Calculated properties

crystal, case, method, remark, result
diamond cubic Si, "Cr on a lattice site (CrSi), charge-neutral, N↑ − N↓ = 2", r2SCAN, -, radial distance R of the 4 nearest Si atoms from Cr 2.41 Å; stretching force constant between chromium and each of its 4 nearest silicon atoms 7.2 eV/Å²
wurtzite AlN with 4.17% In and 4.17% Y on the cation sublattice, "no applied stress, one SQS realization with cell contents Al₄₄In₂Y₂N₄₈", r2SCAN+rVV10, -, mean basal-plane Born effective charge of N (⊥ c) -2.58 e; average cc component of the Born effective charge tensor of N -2.73 e
gas-phase dissociative electron attachment e⁻ + MoCl3(OtBu) → MoCl3 + OtBu⁻, -, PBE0-D3(BJ)//ωB97X-D3(BJ), not checked against measurements, 0 K thermochemical threshold energy 1.75 eV
gaseous CuCl(PH3), name: chloro(phosphine)copper, PBE0-D3(BJ)//ωB97X-D3(BJ), not checked against measurements; the double hybrid and the other functionals disagree, AIE 9.08 eV
an interstitial N2 molecule in amorphous In-Ga oxide (In:Ga = 3:1), "at a site beside a void where it rests at charge 0 as an N2 molecule, with N bonded to In at 2.41 Å, and N bonded to no metal, Fermi level at the conduction band minimum, against N2 gas", HSE06 (relaxed in HSE06), a learned potential made the glass; not checked against measurements; without dispersion; one site in one model, defect formation energy E^f[X^q] for q = 0 1.87 eV
electron-attachment-induced OH loss from gas-phase VO(OH)₂ giving VO(OH)⁻, -, PBE0-D3(BJ)//ωB97X-D3(BJ), not checked against measurements, 0 K thermochemical threshold energy 3.24 eV
gaseous V(tBu)Cl3, -, ωB97M-V//PBE0-D3(BJ), -, "ground-state spin multiplicity, M = 2S + 1 2"
pristine (100) surface of TiN, "reaction [C5H4N]* + Ru(EtCp)(dmpd) → dmpd* + [C5H4N]Ru(EtCp)* (Ru(EtCp)(dmpd) = (2,4-dimethylpentadienyl)(ethylcyclopentadienyl)ruthenium) at a full inhibitor layer of pyridine (bound by pyridine → C5H4N* + ½ H2; 4.5 per nm²), less one molecule per cell,, A = 1.78 nm² per cell", rev-vdW-DF2//r2SCAN+rVV10, "not checked against measurements; a structure isn't fully relaxed; from a constrained structure, not a true saddle; its electronic state is in doubt", activation barrier from the adsorbed state 6.92 eV
H penetration into Ir(111), "1.7 × 10¹⁴ H atoms/cm², from the preferred adsorption site to the preferred site up to 2.15 Å below the surface, tunneling not included", rev-vdW-DF2 + harmonic transition-state theory, -, "log₁₀ k (T = 200 °C, k in s⁻¹) -5.2; log₁₀ k (T = 300 °C, k in s⁻¹) -2.1; log₁₀ k (T = 400 °C, k in s⁻¹) 0.1"
the gas-phase reaction WCl5 + Si(OH)(OSiH3)3 → W(OSi(OSiH3)3)Cl4 + HCl, second reactant: a molecular model of a lone silanol; surface modeled: silica, transition-state theory with Eckart tunneling on r2SCAN-D4//ωB97X-D3(BJ), "not checked against measurements; overstated, as the saddle lies below the reactants; strong spin-orbit coupling is left out", log₁₀ of the rate coefficient in cm³ molecule⁻¹ s⁻¹ at 100 °C in the high-pressure limit -14.8; log₁₀ of the rate coefficient in cm³ molecule⁻¹ s⁻¹ at 200 °C in the high-pressure limit -15.2; log₁₀ of the rate coefficient in cm³ molecule⁻¹ s⁻¹ at 300 °C in the high-pressure limit -15.5; log₁₀ of the rate coefficient in cm³ molecule⁻¹ s⁻¹ at 400 °C in the high-pressure limit -15.6
amorphous WO₃ with 4.1 OH/nm² (model of the native oxide on W), "full inhibitor layer of bis(dimethylamino)dimethylsilane (bound by SiMe2(NMe2)2 + 2 H* → SiC4H13N* + C2H7N), lateral cell area 1.46 nm², 2.0 molecules per square nanometre", r2SCAN+rVV10, one patch of a glass that a learned potential made; the first product reacted further, mean d(Si-O) of the bonds to the surface 1.60 Å; mean qB of the largest adsorbed fragment of each molecule 1.71 e; change in the cell's dipole moment from the uninhibited surface (positive if its positive end points outward) 2.21 e Å
clean Si(001)-(2×1) surface with one Ge substituted just below the reaction site, "reaction SiH2Cl2(g) → SiHCl2* + H* (dissociative adsorption) at the two atoms of one dimer (bare Si and bare Si), A = 2.36 nm² per surface cell", r2SCAN+rVV10, -, new Si-Si bond length in the product 2.32 Å; H-Si bond length of the newly formed bond in the product 1.49 Å